First-principles data

Mo3OsIr3 (P63/m) / r2SCAN+rVV10 / volume 15 Å³ per atom
MnAu₃Pb₂Sn₂ (P3̄m1) / r²SCAN / bulk modulus 72 GPa